DFT results

HSE06 hybrid DFT predicts that neutral Pd$_{i}$ in Pd$_{2}$SnSe$_{3}$ [P-3] (36-atom supercell) has a density of states within about 0.4 eV of the Fermi energy of 0.419 states/eV per atom.